DFT results

Q: What does DFT-r2SCAN give for monoclinic Ca₂SrN₂ in C2/m?
A: The volume is 18.8 Å³ per atom.

Q: What does DFT-r2SCAN give for Be6B2C3 in P-3m1?
A: The energy of formation is -0.10 eV per atom.

Q: What does DFT-r2SCAN give for orthorhombic ZnCd₃Pt in Cmme?
A: The theoretical band gap is 0.00 eV.

Q: What does r2SCAN+rVV10 give for monoclinic HgAgSI in P2/m?
A: The energy of formation is -0.26 eV per atom.

Q: What does PBEsol+DMFT at 600 K, paramagnetic give for tetragonal Mn₂CrSr₂As₂O₂ in I4/mmm (double counting: following, kelvin: 600)?
A: The gap of the paramagnet by DMFT is 0.4 eV, the paramagnet's largest lasting local moment along one axis by DMFT is 4.5 μB and the largest instantaneous local moment along one axis by DMFT is 4.59 μB.

Q: What does r2SCAN+D4 give for HClO in I-4?
A: The density is 1.37 g/cm³ and the energy above competing phases is 191 meV/atom.

Q: What does r2SCAN+D3 give for (H3O)MgF3·6H2O in Pc?
A: The volume is 8.6 Å³ per atom.

Q: What does DFT-PBE give for Tl3TaS4 in Pmn21?
A: The theoretical least direct gap is 2.24 eV.
As measured, Tl3TaS4 (I-43m) has an optical gap of 2.6 eV (optical transmittance edge).

Task: estimate the r2SCAN+rVV10 result for HgBrF in P4/nmm.
Answer: density 8.53 g/cm³, energy above competing phases 49 meV/atom and cohesive energy 2.09 eV/atom

Task: estimate the DFT-r2SCAN result for monoclinic Fe₅TiSi₄ in C2/m.
Answer: density 6.90 g/cm³ and cohesive energy 5.05 eV/atom

Task: estimate the DFT-r2SCAN result for tetragonal PbAu₂PtCa₄ in I4/mmm.
Answer: theoretical band gap 0.00 eV

Q: What does r2SCAN+U give for rhombohedral LiCoC₂O₆ in R3̄?
A: The net moment is 0.00 μB per atom.